DFT results

* triclinic C14H14Au2Cl2FeO2 (P-1): r2SCAN+rVV10 ΔEf -0.1 eV atom⁻¹
* orthorhombic La5Si3N9 (Cmce): r2SCAN ΔEf -1.6 eV atom⁻¹
* trigonal Zr4Sn2CN (P-3m1): r2SCAN ΔEf -1.0 eV atom⁻¹
* monoclinic KInSiSe2S (C2/m): r2SCAN+rVV10 ΔEf -0.9 eV atom⁻¹